Calculated properties

Calculations on the point defect Znᵢ in A-lanthanum oxide with HSE06 hybrid DFT (remark: a lower state may be missing; r2SCAN misplaces the host's 4f levels; the host's gap may be too narrow; this method missed its lab check) yield a transition level above valence band (+2/0) of 3.66 eV, a transition level below conduction band (+2/0) of 1.61 eV, a transition level above valence band (0/-3) of 4.63 eV and a transition level below conduction band (0/-3) of 0.64 eV.
Calculations on the point defect Cu_Ga in corundum-type gallium oxide with G₀W₀@r2SCAN + r2SCAN relaxation energies (remark: less sure for a partly filled d or f shell; the carriers may be the host's own; a charge may not be stable; the host's gap may be too narrow; a doubtful quasiparticle; not converged with the cell's size; not checked against measurements) yield a transition level above valence band (+2/+1) of 0.63 eV.
With PBEsol on r2SCAN geometries, we obtain for an Al atom inserted into amorphous Si₄O₅N₂ (mean over cells' lowest sites) (remark: not checked against measurements; a learned potential made the glass; charge or spin leaves the guest in some cells) a transition level above valence band (+1/0) of 2.40 eV.
Calculations on the point defect B_O in ordered Hf₀.₅Zr₀.₅O₂ in P2₁ (an ordered alloy, on the 2a site with 2 Zr + 1 Hf + 1 O neighbours at a mean 2.21 Å) with r2SCAN with HSE06 band edges (remark: a charge may not be stable; the host's gap may be too narrow) yield a transition level above valence band (+3/+2) of 3.62 eV, a transition level below conduction band (+3/+2) of 2.09 eV, a transition level above valence band (+2/+1) of 3.73 eV, a transition level below conduction band (+2/+1) of 1.98 eV, a transition level above valence band (+1/0) of 3.95 eV and a transition level below conduction band (+1/0) of 1.76 eV.
Calculations on interstitial O in amorphous In-Ga-Zn-O with an In:Ga:Zn atomic ratio of 5:1:3 (mean over sites) with HSE06 hybrid DFT (remark: a learned potential made the glass; not checked against measurements, and a related check on crystals missed) yield a transition level above valence band (0/-2) of 1.41 eV.
With r2SCAN meta-GGA, we obtain for the point defect Hfᵢ in monoclinic hafnium oxide (net spin 0 μB at charge +4 and 1 μB at charge +3) (remark: this method missed its lab check) a transition level above valence band (+4/+3) of 2.49 eV and a transition level below conduction band (+4/+3) of 2.10 eV.
Calculations on the point defect Cu_In in zinc-blende indium antimonide in F4̄3m with r2SCAN+rVV10 with HSE06 band edges (remark: an unsure finite-size correction; spin-orbit coupling matters here, and is left out; less sure for a partly filled d or f shell; a charge may not be stable; this method missed its lab check) yield a transition level above valence band (-1/-2) of 0.25 eV and a transition level below conduction band (-1/-2) of 0.11 eV. In the lab, InSb (F-43m) shows a defect level above the valence band of 0.056 eV (for Cu, double acceptor, deeper level) and a defect level above the valence band of 0.023 eV (for Cu, double acceptor, first level).
Calculations on Li on Si's site in 4H-SiC in P63mc (on the 2a site with 4 C neighbours at a mean 1.88 Å) with r2SCAN with HSE06 band edges (remark: the host's gap may be too narrow) yield a transition level above valence band (0/-1) of 1.29 eV, a transition level below conduction band (0/-1) of 1.84 eV, a transition level above valence band (-1/-2) of 1.74 eV and a transition level below conduction band (-1/-2) of 1.40 eV.
With r2SCAN+rVV10+SOC, we obtain for Bi adatom on a freestanding 1T-phase PtS₂ monolayer (remark: its spin or shape changed in this method; such values missed their lab check) a transition level above valence band (+2/+1) of -0.76 eV, a transition level below conduction band (+2/+1) of 2.78 eV and a transition level relative to the vacuum level (+2/+1) of -7.36 eV.
Calculations on the point defect Bi_In in zinc-blende indium phosphide in F4̄3m with HSE06 hybrid DFT (remark: spin-orbit coupling matters here, and is left out) yield a transition level above valence band (+2/+1) of 0.31 eV, a transition level below conduction band (+2/+1) of 1.11 eV, a transition level above valence band (+1/0) of 0.79 eV and a transition level below conduction band (+1/0) of 0.62 eV.
Calculations on Se_W in free-standing monolayer 2H-WSe₂ under 2% biaxial compressive strain with r2SCAN+rVV10+SOC (remark: an unsure charge correction; such values missed their lab check) yield a transition level above valence band (-1/-2) of 1.94 eV, a transition level below conduction band (-1/-2) of -0.52 eV and a transition level relative to the vacuum level (-1/-2) of -3.08 eV.
Calculations on the (V_O + V_O) complex in sapphire (alumina) (in its lowest form at each charge) with HSE06 hybrid DFT (remark: not checked against measurements) yield a transition level above valence band (+1/0) of 4.31 eV, a pressure coefficient of the transition level's height above the valence band (+1/0) of -13 meV/GPa and a pressure coefficient of the transition level's depth below the conduction band (+1/0) of 64 meV/GPa.
With r2SCAN+rVV10, we obtain for an adatom of Mo on the Se face of free-standing Janus 2H-MoSSe monolayer (remark: the carrier is lower when delocalised; the same atoms are lower as another defect; such values missed their lab check) a transition level above valence band (0/-1) of 2.04 eV, a transition level below conduction band (0/-1) of -0.37 eV and a transition level relative to the vacuum level (0/-1) of -3.84 eV.
With HSE06 hybrid DFT, we obtain for vacant Sn site in freestanding monolayer SnO (remark: such values missed their lab check) a transition level above valence band (-1/-2) of 2.03 eV, a transition level below conduction band (-1/-2) of 1.96 eV and a transition level relative to the vacuum level (-1/-2) of -4.07 eV.
Calculations on Ag on Pd's site beside a vacancy of Se in free-standing monolayer PdSe2 (pentagonal) with r2SCAN+rVV10 (remark: such values missed their lab check) yield a transition level above valence band (+1/0) of -0.13 eV, a transition level below conduction band (+1/0) of 1.74 eV, a transition level relative to the vacuum level (+1/0) of -5.74 eV, a transition level above valence band (0/-1) of 0.99 eV, a transition level below conduction band (0/-1) of 0.62 eV and a transition level relative to the vacuum level (0/-1) of -4.62 eV.
Calculations on the point defect Feᵢ in C40 molybdenum disilicide with HSE06 hybrid DFT (remark: an unsure finite-size correction; a lower state may be missing; less sure for a partly filled d or f shell; this method missed its lab check) yield a transition level above valence band (-1/-2) of 0.22 eV and a transition level below conduction band (-1/-2) of 0.32 eV.
Calculations on interstitial H in CaF2 in Fm-3m with HSE06 hybrid DFT (remark: the host's gap may be too narrow) yield a transition level above valence band (+1/-1) of 6.06 eV and a transition level below conduction band (+1/-1) of 3.38 eV.
With r2SCAN with HSE06 band edges + a polaron self-interaction correction, we obtain for the point defect Cd_In in ordered In₀.₁₂₅Al₀.₈₇₅N in Cm (an ordered alloy) (remark: may be too deep; the host's gap may be too narrow; this method missed its lab check) a transition level above valence band (0/-1) of 1.26 eV and a transition level below conduction band (0/-1) of 3.27 eV.
With dielectric-dependent range-separated hybrid r2SCAN, we obtain for free-standing 2H-WS₂ monolayer with N at the S site (remark: such values missed their lab check) a transition level above valence band (+1/0) of 0.21 eV, a transition level below conduction band (+1/0) of 2.72 eV, a transition level relative to the vacuum level (+1/0) of -6.22 eV, a transition level above valence band (0/-1) of 1.33 eV, a transition level below conduction band (0/-1) of 1.60 eV and a transition level relative to the vacuum level (0/-1) of -5.10 eV.
Calculations on C_Sn in free-standing monolayer 1T-SnS₂ with HSE06 hybrid DFT (remark: one charge is never the lowest in HSE06 (negative U); such values missed their lab check) yield a transition level above valence band (+2/+1) of 1.05 eV, a transition level below conduction band (+2/+1) of 1.48 eV, a transition level relative to the vacuum level (+2/+1) of -6.39 eV, a transition level above valence band (+1/0) of 0.68 eV, a transition level below conduction band (+1/0) of 1.85 eV and a transition level relative to the vacuum level (+1/0) of -6.77 eV.
Calculations on O_i in a-Ga-Zn-O (Ga:Zn = 1:1) (at a site where it rests at charge 0 as a peroxide ion, with O bonded to Ga at 1.91 Å, Zn at 2.00 Å, and O bonded to Ga at 1.89 Å, Zn at 2.32 Å) with HSE06 (relaxed in HSE06) (remark: a learned potential made the glass; not checked against measurements, and a related check on crystals missed; one site in one model) yield a transition level above valence band (0/-2) of 1.46 eV.
Calculations on Zr on Mo's site in free-standing monolayer 2H-MoSe2 with r2SCAN+rVV10 (remark: such values missed their lab check) yield a transition level above valence band (-1/-2) of 1.40 eV, a transition level below conduction band (-1/-2) of 0.17 eV and a transition level relative to the vacuum level (-1/-2) of -4.18 eV.
With G₀W₀@r2SCAN + r2SCAN relaxation energies, we obtain for interstitial Au in GeSi3 in P-4m2 (an ordered alloy) (remark: a lower state may be missing; spin-orbit coupling matters here, and is left out; less sure for a partly filled d or f shell; a charge may not be stable; not converged with the cell's size; not checked against measurements) a transition level above valence band (+1/0) of 0.78 eV and a transition level above valence band (0/-1) of 0.88 eV.
With G₀W₀@r2SCAN + r2SCAN relaxation energies, we obtain for the point defect As_Mg in rutile magnesium fluoride in P4₂/mnm (remark: an unsure finite-size correction; the host's gap may be too narrow; not converged with the cell's size; not checked against measurements) a transition level above valence band (-2/-3) of 10.74 eV.